Calculations on LaPdBi2 in P4/nmm with rev-vdW-DF2 yield an E_f of -0.75 eV/atom.

Calculations on CsMg₄PAs₂ in P4/mmm, #123 with HSE yield a wavenumber of the lowest-lying optical phonon at the Brillouin zone centre (negative if imaginary) of 38.67 1/cm.